{"formula": "Rb3SbSe3", "sg": "P2_13", "xc": "r2SCAN+rVV10", "hydrostatic pressure coefficient of the energy gap [meV/GPa]": 3.2, "theoretical change in band gap per unit volumetric strain [eV]": -0.05, "theoretical dE_g^dir/d ln V [eV]": 0.10, "bulk modulus under hydrostatic loading [GPa]": 14.8}